Simulation summary

DD-r2SCANH gives Bi substituting for As (next to 1 Al, 1 Ga and 2 In) in InGaAlAs3 [C2] (1 in 18) a computed largest E_g near the Fermi energy of 1.186 eV and a computed gap between the highest occupied and lowest unoccupied levels of 1.186 eV. SCAN0 gives RbSO2H [C2/m, No. 12] a computed largest E_g near the Fermi energy of 5.811 eV and a computed gap between the highest occupied and lowest unoccupied levels of 5.811 eV. r2SCAN0 predicts that a neutral In vacancy (site 1 of 3) in In3AlAs2Sb2 [P1] (32-atom cell) (remark: doubtful) has a computed largest E_g near the Fermi energy of 0.695 eV and a computed gap between the highest occupied and lowest unoccupied levels of 0.695 eV. HSE06+D3(BJ) gives Bi2SrO4 [C2/m, No. 12] a computed largest E_g near the Fermi energy of 3.759 eV and a computed gap between the highest occupied and lowest unoccupied levels of 3.759 eV. HSE06 gives Si substituting for Ga (site 3 of 4) in InGa4P4As [Cm] (1 in 12) a computed largest E_g near the Fermi energy of 1.900 eV and a computed gap between the highest occupied and lowest unoccupied levels of 0.000 eV. SCAN gives ZnCdMgSe3 [Cm, No. 8] a computed largest E_g near the Fermi energy of 1.829 eV and a computed gap between the highest occupied and lowest unoccupied levels of 1.829 eV. HSE06 gives a neutral Cd vacancy (next to 4 S) in Pb3Cd3S4Se2 [Cm] (36-atom cell) a computed largest E_g near the Fermi energy of 1.106 eV and a computed gap between the highest occupied and lowest unoccupied levels of 0.976 eV. HSE06 predicts that Pb8Se5Te3 [P2/m, No. 10] has a computed largest E_g near the Fermi energy of 0.705 eV and a computed gap between the highest occupied and lowest unoccupied levels of 0.705 eV. r2SCAN gives K_i^0 in PdK5O2Br [P4/mmm, No. 123] (36-atom supercell) a computed largest E_g near the Fermi energy of 0.333 eV and a computed gap between the highest occupied and lowest unoccupied levels of 0.121 eV. PBEsol+D3(BJ) predicts that SnSi5C6 [Pmm2, No. 25] has a computed largest E_g near the Fermi energy of 0.767 eV and a computed gap between the highest occupied and lowest unoccupied levels of 0.767 eV. evGW0@r2SCAN gives HgSrAs2O7 [P-1, No. 2] a computed largest E_g near the Fermi energy of 3.864 eV and a computed gap between the highest occupied and lowest unoccupied levels of 3.864 eV. HSE06+D3(BJ) predicts that In_Al^0 in AlInSe3 [Cmc2_1, No. 36] (30-atom supercell) has a computed largest E_g near the Fermi energy of 1.951 eV and a computed gap between the highest occupied and lowest unoccupied levels of 1.951 eV.